Mg2Ni (space group I4/mcm) by LDA (remark: doubtful) -> electronic DOS in a window of about ±0.2 eV centered on the Fermi energy 0.315 states/eV per atom
ZrAg (space group Pm-3m) by r2SCAN -> electronic DOS in a window of about ±0.2 eV centered on the Fermi energy 1.552 states/eV per atom, average Fermi velocity 2.795 10⁵ m/s, energy relative to the P4/nmm phase 186.1 meV per atom
Si2GeSn (space group P3m1) by r2SCAN -> electronic DOS in a window of about ±0.2 eV centered on the Fermi energy 0.191 states/eV per atom
FeMn2Ni (space group P4/mmm) by PBEsol (remark: not the ground state; doubtful) -> electronic DOS in a window of about ±0.2 eV centered on the Fermi energy 1.278 states/eV per atom, average Fermi velocity 2.219 10⁵ m/s, spin polarisation of the electronic states near the Fermi level -7.80 %, largest local magnetic moment (spin contribution) 1.788 Bohr magnetons